Computed values

Compound & Symmetry & Case & Theory & Remark & Result \\
\hline
trilithium antimonide (Li$_3$Sb) & Fm-3m & shear strain of +1.2% between the [110] and [001] directions & r2SCAN & without LO-TO splitting & maximum zone-center phonon frequency (no LO-TO splitting) 345 cm⁻¹ \\
beta-elemental tin & I4$_1$/amd & -0.5% strain applied along the [001] axis & r2SCAN & - & lowest ω$_{opt}$(Γ) (< 0 if imaginary) 47.95 cm⁻¹ \\
Hg$_2$Zn$_3$Se$_4$Te & R3m & +0.5% (0001) biaxial strain & Hartree-Fock & - & elastic strain energy 0.473 meV atom⁻¹; mean in-plane stress (negative in compression) 0.508 GPa \\
ordered ZnS$_{0.5}$Se$_{0.5}$ & P3m1 & +1% (0001) biaxial strain & r2SCAN & - & out-of-plane strain ε$_⊥$ for the (0001) orientation -0.538 % \\
calcite-type strontium carbonate & - & - & HSE06 & - & theoretical band gap 6.5 eV \\
MnGa2S4 & I-4 & - & LDA & - & maximum spin magnetic moment on a single atom 4.489 μB \\
Ta2NiAl3 & P63/mmc & - & PBEsol+DMFT & - & max. long-lived d moment (PM state) 0.048 μB; largest instantaneous d-shell moment m$_{inst}$ 0.990 μB; ratio of the quasiparticle effective mass to the band mass 1.066 \\
Ru$_2$GeGa & P4/mmm & - & PBEsol & - & single-crystal elastic constant C13 153.7 GPa; single-crystal elastic constant C33 378.4 GPa; single-crystal elastic constant C44 65.66 GPa; isotropically averaged Drude plasma energy 7.025 eV; in-plane Drude plasma frequency 7.094 eV; intraband plasma frequency ω$_p$ (E ∥ c) 6.883 eV \\